{"formula": "orthorhombic Mo2PtRh", "sg": "No. 25", "xc": "SevenNet-0 (machine-learned potential)", "G_Hill [GPa]": 56.79, "Hill-averaged Young's modulus [GPa]": 159.0, "polycrystalline Poisson's ratio ν (Hill average)": 0.400, "longitudinal sound speed in the polycrystalline material [km s⁻¹]": 5.043, "transverse elastic wave velocity in the polycrystal [km s⁻¹]": 2.061, "Debye temperature (elastic) [K]": 280.3}
{"formula": "monoclinic AlAuCs2H6", "sg": "No. 8", "xc": "PET-OMat-S (machine-learned potential)", "G_Hill [GPa]": 3.37, "Hill-averaged Young's modulus [GPa]": 8.78, "polycrystalline Poisson's ratio ν (Hill average)": 0.303, "longitudinal sound speed in the polycrystalline material [km s⁻¹]": 1.800, "transverse elastic wave velocity in the polycrystal [km s⁻¹]": 0.956, "Debye temperature (elastic) [K]": 112.9}
{"formula": "tetragonal AlBGa2Sb4", "sg": "No. 111", "xc": "DFT (LDA)", "G_Hill [GPa]": 38.24, "Hill-averaged Young's modulus [GPa]": 96.17, "second-order elastic constant C11 [GPa]": 105.2, "second-order elastic constant C12 [GPa]": 47.79, "second-order elastic constant C13 [GPa]": 47.65, "second-order elastic constant C33 [GPa]": 98.77}
{"formula": "Y2ZnSi", "sg": "Amm2", "xc": "PET-MAD-S 1.6 (machine-learned potential)", "G_Hill [GPa]": 41.28, "Hill-averaged Young's modulus [GPa]": 102.0, "polycrystalline Poisson's ratio ν (Hill average)": 0.235, "longitudinal sound speed in the polycrystalline material [km s⁻¹]": 4.961, "transverse elastic wave velocity in the polycrystal [km s⁻¹]": 2.919, "Debye temperature (elastic) [K]": 337.5}
{"formula": "monoclinic BaBrCa2I5", "sg": "No. 8", "xc": "PET-MAD-S 1.6 (machine-learned potential)", "G_Hill [GPa]": 6.63, "Hill-averaged Young's modulus [GPa]": 17.70, "highest zone-center phonon frequency of the computed cell [cm-1]": 196.0, "BaCa2Br6–BaCa2I6 mixing energy (P-31m endmembers as reference) [meV atom⁻¹]": 0.908, "polycrystalline Poisson's ratio ν (Hill average)": 0.335, "longitudinal sound speed in the polycrystalline material [km s⁻¹]": 2.625}
{"formula": "tetragonal As4CdIn2Si", "sg": "No. 121", "xc": "PET-OMAD-S (machine-learned potential)", "G_Hill [GPa]": 27.17, "Hill-averaged Young's modulus [GPa]": 70.46, "second-order elastic constant C11 [GPa]": 83.59, "second-order elastic constant C12 [GPa]": 46.77, "second-order elastic constant C13 [GPa]": 45.63, "second-order elastic constant C33 [GPa]": 77.17}
{"formula": "trigonal AlIn3N3Sb", "sg": "No. 156", "xc": "PET-OMat-S (machine-learned potential)", "G_Hill [GPa]": 28.15, "Hill-averaged Young's modulus [GPa]": 75.71, "second-order elastic constant C11 [GPa]": 118.4, "second-order elastic constant C12 [GPa]": 68.41, "second-order elastic constant C13 [GPa]": 56.75, "second-order elastic constant C33 [GPa]": 131.3}
{"formula": "trigonal Mg3S5Te3Zn5", "sg": "No. 156", "xc": "PET-OMat-S (machine-learned potential)", "G_Hill [GPa]": 20.49, "Hill-averaged Young's modulus [GPa]": 54.09, "second-order elastic constant C11 [GPa]": 78.73, "second-order elastic constant C12 [GPa]": 36.54, "second-order elastic constant C13 [GPa]": 31.19, "second-order elastic constant C33 [GPa]": 95.16}
{"formula": "rhombohedral Hg3SeTe3Zn", "sg": "No. 160", "xc": "PET-MAD-S 1.6 (machine-learned potential)", "G_Hill [GPa]": 16.11, "Hill-averaged Young's modulus [GPa]": 42.91, "second-order elastic constant C11 [GPa]": 70.79, "second-order elastic constant C12 [GPa]": 32.85, "second-order elastic constant C13 [GPa]": 26.08, "second-order elastic constant C33 [GPa]": 71.84}
{"formula": "AuCoS2", "sg": "R-3m", "xc": "DFT-PBEsol", "G_Hill [GPa]": 46.48, "Hill-averaged Young's modulus [GPa]": 124.2, "highest zone-center phonon frequency of the computed cell [cm-1]": 440.3, "polycrystalline Poisson's ratio ν (Hill average)": 0.336, "longitudinal sound speed in the polycrystalline material [km s⁻¹]": 4.806, "transverse elastic wave velocity in the polycrystal [km s⁻¹]": 2.386}
{"formula": "monoclinic SSb6Se2Zn3", "sg": "No. 8", "xc": "rVV10", "remark": "doubtful: it relaxed to a cell whose proportions differ from the given one's by over 8%", "G_Hill [GPa]": 15.78, "Hill-averaged Young's modulus [GPa]": 40.83, "highest zone-center phonon frequency of the computed cell [cm-1]": 285.3, "ZnSb2Se–ZnSb2S mixing energy (R3m endmembers as reference) [meV atom⁻¹]": -1.169, "polycrystalline Poisson's ratio ν (Hill average)": 0.294}
{"formula": "orthorhombic Co2MoTa", "sg": "No. 47", "xc": "MACE-MPA-0 (machine-learned potential)", "G_Hill [GPa]": 75.04, "Hill-averaged Young's modulus [GPa]": 203.5, "polycrystalline Poisson's ratio ν (Hill average)": 0.356, "longitudinal sound speed in the polycrystalline material [km s⁻¹]": 5.277, "transverse elastic wave velocity in the polycrystal [km s⁻¹]": 2.494, "Debye temperature (elastic) [K]": 350.2}
{"formula": "cubic FNSiSnSr6", "sg": "No. 216", "xc": "SevenNet-0+D3(BJ) (machine-learned potential)", "G_Hill [GPa]": 18.25, "Hill-averaged Young's modulus [GPa]": 46.61, "second-order elastic constant C11 [GPa]": 62.65, "second-order elastic constant C12 [GPa]": 20.88, "second-order elastic constant C44 [GPa]": 16.68, "polycrystalline Poisson's ratio ν (Hill average)": 0.277}
{"formula": "orthorhombic CsI5MgRb2", "sg": "No. 71", "xc": "DFT-PBEsol", "G_Hill [GPa]": 5.21, "Hill-averaged Young's modulus [GPa]": 13.77, "polycrystalline Poisson's ratio ν (Hill average)": 0.321, "longitudinal sound speed in the polycrystalline material [km s⁻¹]": 2.235, "transverse elastic wave velocity in the polycrystal [km s⁻¹]": 1.148}
{"formula": "monoclinic Ag2HgSSnTe3", "sg": "No. 8", "xc": "SG4", "G_Hill [GPa]": 12.48, "Hill-averaged Young's modulus [GPa]": 33.86, "polycrystalline Poisson's ratio ν (Hill average)": 0.356, "longitudinal sound speed in the polycrystalline material [km s⁻¹]": 2.925, "transverse elastic wave velocity in the polycrystal [km s⁻¹]": 1.382, "Debye temperature (elastic) [K]": 148.8}
{"formula": "Hf2Sn2O", "sg": "P4/mmm", "xc": "MACE-MPA-0 (machine-learned potential)", "G_Hill [GPa]": 34.53, "Hill-averaged Young's modulus [GPa]": 92.97, "second-order elastic constant C11 [GPa]": 113.9, "second-order elastic constant C12 [GPa]": 70.44, "second-order elastic constant C13 [GPa]": 84.24, "second-order elastic constant C33 [GPa]": 280.1}